Computed values

crystal & case & functional & remark & result \\
\hline
(2×1)-reconstructed Si(100) surface with each dimer atom capped by one H & surface Si atom (bonded to 3 Si, and to Hf of the adsorbate; 0.1 Å above the adsorbate-free surface's top heavy atom) beside the adsorbed product of the step Si-H* + HfI4 → Si-HfI3* + HI, coverage 0.85 × 10¹⁴ cm⁻² & PBEsol ΔSCF on r2SCAN+rVV10 geometries & its lab check passed, but had no case like this; the product may have lower forms & Si 2p3/2 core-electron binding energy (CEBE) from the adsorbate-free substrate's vacuum level on a scale anchored to one measured line 103.78 eV; XPS chemical shift of Si 2p3/2 from the substrate component -0.21 eV \\
Si dangling bond with three Si back-bonds near the SiO2/Si0.75Ge0.25(001) interface, the Si0.75Ge0.25 strained to Si & 0.8 Å into the Si0.75Ge0.25 from interface 2, total charge +1, reaction: Si-H + H on an anion → bare Si + H2 & HISS & one path at one site in one model; the H2 is bound to the site; the same calculation in HSE06 missed its lab check & activation energy of the reverse reaction 0.32 eV \\
(-111)-oriented monoclinic HfO2 after surface hydroxylation (2.3 × 10¹⁴ terminal and 2.3 × 10¹⁴ bridging OH groups/cm²) & surface Hf atom (bonded to 6 O, and to N of the adsorbate; 1.7 Å below the adsorbate-free surface's top heavy atom; one of 2 alike) beside the adsorbed product of the step O-Hf(NEtMe)3* → O-Hf(NEtMe)(NMeCHMe)* + HNEtMe (earlier: Hf(NEtMe)4 binds at O-H and loses NEtMe as HNEtMe), coverage 0.76 × 10¹⁴ cm⁻² & r2SCAN ΔSCF on r2SCAN+rVV10 geometries & its lab check passed, but had no case like this; the product may have lower forms; less sure, as electrons probably drifted into a level that the hole pulls down; less sure for a transition metal in a compound & XPS chemical shift of Hf 4f7/2 from the substrate component -0.16 eV; screening component of the substrate-referenced hafnium 4f7/2 binding-energy shift -0.10 eV \\
the reaction Mo(C6H6)(CO)* → Mo(C6H6)* + CO* on Mo(110) & - & harmonic transition-state theory on RPBE//rev-vdW-DF2 & an earlier saddle may be higher & lg(k_rev/s⁻¹) at 300 °C, site-normalised, unit coverages 12.1 \\
gas-phase reaction Hf(CH3)2Cp2 + SiH(OSiH3)3 → Hf(Si(OSiH3)3)(CH3)Cp2 + CH4 & second reactant: a molecular model of a hydride; surface modeled: silica & ωB97X-D3(BJ) & - & ΔS‡(298 K, 1 bar) relative to separated reactants on the singlet surface -220.7 J/(mol K); zero-point energy correction to the activation enthalpy from separated reactants (singlet pathway) 9.7 kJ/mol \\
the gas-phase dissociative electron attachment e⁻ + HOF → OF + H⁻ & - & PBE0-D3(BJ)//ωB97X-D3(BJ) & not checked against measurements & thermodynamic threshold energy at 0 K 3.40 eV \\
α-cristobalite SiO2(101) slab terminated by 2.4 Me3SiO and 2.4 OH groups per nm² of surface & O atom (in a molecule with no bond to the surface; bonded to C; accepting an H bond from O) of intact adsorbed acetic acid, coverage 0.61 × 10¹⁴ cm⁻² & r2SCAN ΔSCF on r2SCAN+rVV10 geometries & its lab check passed, but had no case like this; one of several forms of this termination; at best metastable, as a reacted form is lower & O 1s core-electron binding energy (CEBE) from the adsorbate-free substrate's vacuum level on a scale anchored to one measured line 537.14 eV; XPS chemical shift of O 1s from the substrate component -0.13 eV; O 1s BE shift from the substrate line (initial-state part only) -0.14 eV; screening component of the substrate-referenced oxygen 1s binding-energy shift 0.01 eV \\
Cl substitution for Si at the (114)[1-10] symmetric tilt GB in C11b-type WSi2 & Si-site substitution at the loosest site, GB area per solute 0.82 nm² & DFT-r2SCAN & not checked against measurements & segregation energy E_seg (zero: solute substituting in bulk WSi2, negative: bound) -2.09 eV \\
fluorinated rutile SnO2(110), with 4.7 terminal F and 4.7 bridging F per nm² & band of the Sn-F stretch of F bonded to Sn (6 modes per cell), 1.3 nm² supercell & r2SCAN+rVV10 & such values missed their lab check in r2SCAN+rVV10 & minimum harmonic wavenumber among the band's modes 636 cm⁻¹; upper end of the band's harmonic frequency range 659 cm⁻¹ \\
amorphous Si2N2O surface with 1.7 NH2/nm², 3.4 OH/nm² and 3.4 NH/nm² & etch step (*NH)2(*O)Si(OH) + HF(g) + HF(g) → (*NH)(*O)SiF(OH) + *NH2 + HF(g) (HF breaking the Si-N back bond, with a second HF as the proton's relay), fourfold-coordinated Si, initially 1.62/1.66 Å from its O neighbors and 1.70/1.73 Å from its N neighbors, 1.73 Å bond dissociates, 1.18 nm² simulation cell & HSE06-D3(BJ)//r2SCAN+rVV10 & one patch of a glass that a learned potential made; one site of one small amorphous model; the surface is metastable, as it has a lower form & calculated gap between the highest occupied and lowest unoccupied levels of the thin slab before reaction, including surface states 5.19 eV; energy of the highest occupied state of the initial slab, referenced to vacuum -6.25 eV; vacuum-referenced lowest unoccupied eigenvalue of the slab prior to the step -1.06 eV \\
Br-loss channel forming MoClBr3⁻ in DEA to gaseous MoClBr4 & - & ωB97M-V//ωB97X-D3(BJ) & not checked against measurements; unsure, as CCSD(T) disagrees & thermodynamic threshold energy at 0 K -2.06 eV \\
gas-phase reaction Al(CH3CH(CH3)O)(C2H5)2 → AlH(CH3CH(CH3)O)(C2H5) + C2H4 & - & RPBE//PBE0-D3(BJ) & the same calculation in ωB97M-V missed its lab check on main-group barriers & single-step activation enthalpy at 298 K 138.8 kJ/mol \\
reduced-density amorphous InGaZnO4 (ρ = 4.75 g cm⁻³) & In atom (bonded to 6 O; 3.81 Å from the defect) at interstitial H (charge -1; as a hydroxyl; nearest metals Ga at 2.4 Å, Zn at 2.6 Å, In at 2.8 Å, Zn at 3.3 Å and Zn at 3.4 Å) & HSE06 on r2SCAN geometries & such values missed their lab check, which had only other elements; a learned potential made the glass; metals trap two of the electrons, and in HSE06 such forms are almost never as stable as charge +1; includes a lasting rearrangement of the glass & ¹¹⁵In NQCC (C_Q) -167 MHz \\
S in place of one Ti atom 1.3 Å below the Al-terminated γ-TiAl(110) surface & indices of the four-atom cell & BEEF-vdW on rescaled rev-vdW-DF2 geometries & the same calculation in rev-vdW-DF2 missed its lab check on pure metals & E_sub (S from H2S(g) − H2(g), Ti to Ti(s)) 0.00 eV; segregation energy ΔE_seg referenced to a like site 4.2 Å beneath the surface (negative values favour this site) -0.43 eV \\
the reaction AlF* → Al* + F* on Al-terminated Al3Ta(110) & - & rev-vdW-DF2 & - & Al–F distance in the transition state, breaking bond 2.45 Å; rigid-slab imaginary frequency at the first-order saddle point, given as a positive number 109 cm⁻¹; q_Bader(ads) at the TS -0.66 e; zero-point energy contribution to the forward activation barrier -0.02 eV \\
gaseous OsF5⁺ & triplet, cation of: osmium pentafluoride & ωB97X-D3(BJ) & - & ZPVE 0.346 eV; min. harmonic vib. freq. 170 cm⁻¹; highest harmonic frequency 834 cm⁻¹ \\
CH3CH2OH adsorbed on the Ir(111) surface precovered with 11.6 × 10^14 F atoms/cm² & 1.03 nm² surface supercell & rev-vdW-DF2 & this method missed its lab check on clean surfaces & energy of adsorption (negative = exothermic) -2.15 eV; change in adsorption energy relative to the clean surface (positive = weaker binding) -1.36 eV \\
the reaction SiBrCH3* → CH3* + SiBr* on Si-terminated Mo3Si(110) & - & rev-vdW-DF2 & - & C–Si distance in the transition state, breaking bond 2.63 Å; rigid-slab imaginary frequency at the first-order saddle point, given as a positive number 77 cm⁻¹; q_Bader(ads) at the TS -0.35 e; zero-point energy contribution to the forward activation barrier -0.02 eV \\
C54 titanium disilicide & gold–vacancy pair moving on the titanium sublattice, path: the lowest for long-range travel along one line & DFT-PBEsol & a rival form or path lies close; not checked against measurements & migration barrier at a hydrostatic volumetric strain of -1.5% 4.521 eV; migration barrier at a hydrostatic volumetric strain of +1.5% 4.294 eV; migration energy at -2% biaxial strain in the (001) plane 4.589 eV; migration energy at +2% biaxial strain in the (001) plane 4.138 eV; activation energy for migration with uniaxial stress along [100] giving -1% strain 4.464 eV; activation energy for migration with uniaxial stress along [100] giving +1% strain 4.335 eV \\
gas-phase ion-pair formation e⁻ + ZnCl(Me-amd) → ZnCl⁻ + Me-amd⁺ (rearranged) + e⁻ & Me-amd: N,N'-dimethylacetamidinato & B2GP-PLYP-D3(BJ)//ωB97X-D3(BJ) & not checked against measurements & thermodynamic threshold energy at 0 K 9.82 eV \\
amorphous oxide of In and Zn in the atomic ratio 1:5 & O atom (bonded to 4 Zn at 1.91 to 2.06 Å), melt-quench model no. 2, without defects & HSE06 on r2SCAN geometries & such values missed their lab check; a learned potential made the glass & ¹⁷O quadrupole coupling C_Q (eQV_zz/h) -2.05 MHz \\
gas-phase ion-pair formation e⁻ + As(OMe)3 → As(OMe)2⁺ + OCH3⁻ + e⁻ & - & PBE0-D3(BJ)//ωB97X-D3(BJ) & not checked against measurements & thermodynamic threshold energy at 0 K 8.73 eV \\
RuO3 adsorbed on Ru(10-15) & - & r2SCAN+rVV10//rev-vdW-DF2 & the same calculation in rev-vdW-DF2 missed its lab check & energy of adsorption (negative = exothermic) -7.02 eV; formation energy referenced to solid Ru and gas-phase H2O and H2 -0.31 eV \\
regular In-O bonding site near the all-amorphous interface of Al2O3 on In3GaZn2O8 & 1.7 Å into the amorphous In3GaZn2O8 from interface 1, total charge 0, reaction: among the atoms of In-O + HF, a step that breaks In-O, Zn-O, O-Al and O-H and forms Ga-F, In-O, In-O and O-H & DFT-HSE06 & one path at one site in one model; a more direct path may be much lower; not checked against measurements & apparent reaction barrier measured from the isolated neutral site and gaseous HF 1.04 eV \\